Calculated properties

Q: What does r2SCAN give for IrGa2O5 (C2/m)?
A: The formation energy from the elements is -1.6 eV atom⁻¹.

Task: estimate the r2SCAN result for tantalum carbide (P63/mmc) (no spin).
Answer: formation energy from the elements -0.7 eV atom⁻¹
Experimentally, TaC (Fm-3m) has a formation enthalpy of -35 kcal/mol, or -0.759 eV/atom (298 K).

Task: estimate the r2SCAN result for CuSi2 (P-3).
Answer: formation energy from the elements 0.1 eV atom⁻¹

Q: What does r2SCAN give for IrMg2O4 (C2/m)?
A: The formation energy from the elements is -2.0 eV atom⁻¹.

Task: estimate the r2SCAN result for LiI (Fm-3m).
Answer: formation energy from the elements -1.4 eV atom⁻¹
Measurements on it find a formation enthalpy of -64.6 kcal/mol (NaCl type, 298 K).

Task: estimate the r2SCAN result for Ga3AlO6 (P-1).
Answer: formation energy from the elements -2.4 eV atom⁻¹

Task: estimate the r2SCAN result for Ti2GaGe2 (P4/mbm).
Answer: formation energy from the elements -0.3 eV atom⁻¹

Q: What does r2SCAN give for rutile germanium dioxide (no spin)?
A: The formation energy from the elements is -1.8 eV atom⁻¹.
In the lab, GeO2 (crII, P42/mnm) shows a formation enthalpy of -580.2 kJ/mol, or -2.0045 eV/atom (298.15 K).